First-principles data

| compound | symmetry | functional | remark | formation enthalpy [eV per atom] |
|---|---|---|---|---|
| Be4ZnCdSe6 | P1 | OFR2 | - | -0.8 |
| Ga2AlN2P | P3m1 | RPA@r2SCAN | - | -0.6 |
| Ta3TiV2C6 | P4mm, tetragonal | PET-OMat-S (machine-learned potential) | - | -0.6 |
| KMgRhH6 | F-43m, cubic | GGA-PBEsol | - | -0.3 |
| BaAg2Ge3 | P6/mmm, hexagonal | r2SCAN+D3(BJ)-ATM | - | -0.1 |
| Bi3SbSe6 | Pm, monoclinic | LDA | doubtful: it includes the strain energy of another functional's geometry | -0.3 |
| BaSrAuGe | R3m | r²SCAN | - | -0.6 |
| Ag4Cu4Bi3Sb | P-43m | GGA-PBEsol | - | 0.1 |